DFT results

* monoclinic V2Ru3Ir3 [Pm], neutral vanadium antisite on the Ru site (site 1 of 3), 32-atom cell: DFT (r2SCAN) average outward displacement of the defect's nearest neighbors 0.015 angstrom, largest displacement magnitude among host-lattice atoms 0.149 angstrom
* hexagonal HoFe3B2 [P6/mmm]: hybrid DFT (HSE06) average DOS within approximately ±0.4 eV of the Fermi level 0.568 states/eV per atom, spin polarisation in the vicinity of the Fermi level -53.02 %, highest spin moment of any atom 3.406 μB